Computed values

CO adsorption complex on clean Mo(110), coverage 0.89 per nm², intact; RPBE; shortest bond from adsorbate C to surface Mo 2.01 Å
Zn and Ti co-doped wurtzite GaN (8.33% and 8.33% of cation sites, respectively), (0001) film at +2% biaxial strain, one quasi-random Ga40Zn4Ti4N48 cell; GGA-PBEsol (remark: not checked against measurements); electromechanical coupling factor kt² 3.9 %
amorphous Ta2O5 with 4.7 OH per 100 Å² of surface, inhibitor layer of aniline (bound by aniline + OH* → C6H6N* + H2O), 1.27 nm² cell, 0.8 molecules per nm²; r2SCAN+rVV10 (remark: one patch of a glass that a learned potential made; the slab has a lower form); surface coverage θ from the molecules' van der Waals radii 0.29; maximum gap diameter, d_max 8.2 Å; mean vertical distance from the surface to the molecules' topmost atoms 0.9 Å
gaseous MoO2(NH2), name: amidodioxomolybdenum; ωB97X-D3(BJ); Mo partial atomic charge (Hirshfeld) 0.84 e; Hirshfeld net atomic charge on each oxygen -0.39 e; Hirshfeld partial charge on the amido ligand -0.07 e; Hirshfeld spin population ρ_spin(Mo) 0.95; integrated spin density on each O atom (Hirshfeld partitioning) 0.03; Hirshfeld N_α − N_β for the amido ligand 0.00
amorphous In-Ga-Zn oxide (In:Ga:Zn = 5:1:6), O atom (bonded to 1 In, 1 Ga and 1 Zn; 3.11 Å from the defect) at an O vacancy (charge +2; the missing O was bonded to 1 In, 1 Ga and 2 Zn; nearest metals Zn at 2.0 Å, Ga at 2.1 Å, In at 2.3 Å, Zn at 2.8 Å and Zn at 3.0 Å); r²SCAN (remark: not checked against measurements; a learned potential made the glass; without the cell's charged background, about 0.2 eV higher per unit of positive charge; with the core hole its sign may differ); O 1s BE shift (initial state only) vs. mean O BE of the defect-free film 0.17 eV; initial-state O 1s core-level shift (CLS) from the same atom's binding energy in the pristine structure 0.37 eV
electron-induced dipolar dissociation of gaseous CH2FBr into F⁻ and CH2Br⁺; PBE0-D3(BJ)//ωB97X-D3(BJ) (remark: not checked against measurements); 0 K thermochemical limit for the reaction 10.06 eV
gaseous Hf(NH2)(NMe2)⁺, doublet, cation of: amido(dimethylamido)hafnium; ωB97X-D3(BJ); Hf partial atomic charge (Hirshfeld) 0.95 e; Hirshfeld partial charge on the amido ligand -0.05 e; dimethylamido ligand charge (Hirshfeld) 0.10 e; Hirshfeld spin population ρ_spin(Hf) 0.96; Hirshfeld N_α − N_β for the amido ligand 0.02; spin population (Hirshfeld) on N(CH3)2 0.02
low-density amorphous InGaZnO4 (4.75 g/cm³), Zn atom (bonded to 4 O; 3.93 Å from the defect) at an O vacancy holding two H (charge 0; as two H on metals; the missing O was bonded to 2 In and 1 Ga; nearest metals Ga at 1.9 Å, In at 2.3 Å, In at 2.3 Å, In at 3.5 Å and Zn at 4.0 Å); LAK on r2SCAN geometries (remark: such values missed their lab check; a learned potential made the glass); ⁶⁷Zn quadrupole coupling C_Q (eQV_zz/h) 28.3 MHz
slab model of the tetragonal Hf0.5Zr0.5O2 (100) surface (P42/nmc, free-standing, 3 cation layers), indexed on a 3.6 × 3.6 × 5.2 Å cell, Hf and Zr in alternate planes, bare; one-shot HSE06 on r2SCAN+rVV10 orbitals and geometries (remark: not checked against measurements; the film left that phase as it relaxed, and what it became depends on the search; the k-mesh can miss a band edge); ionization energy of the surface with the higher vacuum level 7.79 eV; E_vac − E_VBM at the surface with the lower E_vac 7.69 eV; electron affinity χ on the side with the higher vacuum level 2.56 eV; χ (surface with lower E_vac) 2.46 eV; calculated E_g (counting any surface states) 5.23 eV
Si0.5Ge0.5(100)-(2×1), with one H on each dimer atom, recoil ejection of GeH from the surface, kick along the outward normal to the group GeH as a whole, which has 2 Ge-Ge and 1 Ge-Si bonds to the surface and whose Ge lies 1.45 Å below the highest atom, 1.22 nm² cell at 0 K; r2SCAN molecular dynamics (remark: not checked against measurements); threshold energy for recoil ejection 8.51 eV; ratio of the recoil energy threshold to the removal energy with atoms held fixed 1.41
clean Ru(0001), tetrakis(ethylmethylamido)hafnium adsorbed on a full inhibitor layer of (dimethylamino)trimethylsilane (bound by SiMe3(NMe2) → SiC5H14N* + ½ H2; 1.9 per nm²), less one molecule per cell,, 1.57 nm² cell; rev-vdW-DF2//r2SCAN+rVV10 (remark: not checked against measurements; the inhibitors move aside, over an unknown barrier); adsorption energy for molecular (undissociated) adsorption, negative if favourable -2.13 eV
surface obtained by adding 4.7 O atoms per nm² to bare W(110), recoil ejection of O from the surface, kick along the outward normal to the O atom, which has 3 O-W bonds to the surface and lies 0.01 Å below the highest atom, 0.85 nm² cell at 0 K, one trajectory after a recoil of 7.779 eV; r2SCAN molecular dynamics; attractive force drawing O back to the surface after 5.76 fs 5.11 eV/Å; attractive force drawing O back to the surface after 12.83 fs 5.07 eV/Å; attractive force drawing O back to the surface after 22.98 fs 1.98 eV/Å; attractive force drawing O back to the surface after 34.59 fs 1.04 eV/Å; attractive force drawing O back to the surface after 52.06 fs 0.42 eV/Å
amorphous mixed oxide of indium, gallium and zinc in the atomic proportions 2:1:2, O atom (of a hydroxyl; neighbours Ga at 1.91 Å (which has 4 O), Zn at 2.08 Å (5 O), In at 2.57 Å (6 O); H at 0.997 Å; 1.0 Å from the defect) at interstitial H (charge +1; as a hydroxyl; nearest metals Ga at 2.3 Å, Ga at 2.5 Å, Zn at 2.7 Å, Ga at 3.3 Å and In at 3.3 Å); LAK ΔSCF on r2SCAN geometries (remark: a learned potential made the glass; includes a lasting rearrangement of the glass; without the cell's charged background, about 0.2 eV higher per unit of positive charge); ΔE_B(O 1s) with respect to the pristine-film O average 1.72 eV
polar o-Hf0.5Zr0.5O2 with 3.12% of the cations replaced by Ba and 1.56% of the O sites left vacant as compensation, (001) film at -2% biaxial strain, one quasi-random Zr16Hf15BaO63 cell; r²SCAN (remark: not checked against measurements); mean static dielectric constant at fixed strain 22.3; out-of-plane static dielectric constant at fixed strain 24.7; mean high-frequency relative permittivity 4.87; ε_a at fixed strain (static, long axis) 19.6; static dielectric constant along b at fixed strain 22.6; static relative permittivity ε_r along the polar c-axis at constant strain 24.7
gas-phase reaction Fe(dmap)2 + H2O → Fe(OH)(dmap) + Hdmap, dmap: 1-dimethylamino-2-propoxo; PBE0-D3(BJ) (remark: not checked against measurements; a ground state's spin is unsure); enthalpy of reaction at 298 K 55.5 kJ mol⁻¹; ΔS of reaction at T = 298 K and p = 1 bar 63 J/(mol K)
perovskite phase of PbSnO3, stress-free, space group R3c; r2SCAN+rVV10 (remark: not checked against measurements); effective number of neighbours coordinating tin 6; largest deviation of Sn from its ideal lattice site 0.13 Å; largest deviation of O from its ideal lattice site 0.31 Å